Compound, Symmetry, Method, Remark, Formation energy [eV per atom]
VWFe, No. 129, LAK, doubtful, -0.05
FeHg2SeTe2, C2/m, MACE-MPA-0 (machine-learned potential), -, 0.03
Ba2NbMoO6, Fm-3m, LDA, not the ground state; doubtful: it includes the strain energy of another functional's geometry, -3.11
VMo2SiN2, No. 99, RPA@r2SCAN, -, -0.16